Simulation summary

We ran r²SCAN+rVV10 on a surface Ta atom (bonded to 5 N, and to Si of the adsorbate; 0.5 Å below the adsorbate-free surface's top heavy atom) beside intact adsorbed SiHCl3 on clean, distorted cubic TaN(100) surface (coverage 0.65 per nm²) (remark: the thin slab distorts; the surface is metastable, as it has a lower form; partly dissociated, with a bond stretched by over 18%; at best metastable, as a reacted form is lower) and found that its shortest bond length Ta-N is 2.14 Å, its longest bond length Ta-N is 2.44 Å and its bond length Ta-Si (to the adsorbate) is 2.72 Å.
We ran r²SCAN+rVV10 on a Ta atom (in C8H24N4Ta; bonded to 4 N, and to 2 Ni of the surface) of reacted Ta(NMe2)5 (split into C8H24N4Ta (on Ni and Si) and C2H6N (on Ni and Si)) on clean NiSi(010) (Pnma setting, b the shortest axis) (coverage 0.44 per nm²) (remark: the thin slab distorts; the surface is metastable, as it has a lower form; other products may be lower) and found that its shortest bond length Ta-N is 1.96 Å, its longest bond length Ta-N is 2.18 Å, its shortest bond length Ta-Ni (to the surface) is 2.66 Å, its longest bond length Ta-Ni (to the surface) is 2.80 Å and its height above the adsorbate-free surface's top heavy atom is 2.5 Å.